We ran HSE06 (partly with r2SCAN force constants) + T-matrix and Boltzmann transport on B on Zr's site in monoclinic ZrO2 [P21/c] (charge -1, B relaxed off the site, like an interstitial beside a vacancy, no free-carrier scattering, 1e20 defects/cm³, 300 K, relaxation-time approximation) (remark: the same calculation in r2SCAN missed its lab check on dopants that give free carriers; the defect's scattering is probably a little low; the host's anharmonic force constants fit less well than usual) and found that its phonon mean free path ℓ at which the normalised accumulated κ is 50% is 20 nm.